Computed values

Task: estimate the r2SCAN+rVV10 result for the Na interstitial in orthorhombic antimony selenide.
Answer: QTAIM charge of the Na atom with the defect in the +1 charge state 0.84 e

Task: estimate the r²SCAN result for Na on the Mg site in cubic ordered Mg0.125Zn0.875Se (F-43m) (atomically ordered alloy).
Answer: QTAIM charge of the Na atom with the defect in the -1 charge state 0.81 e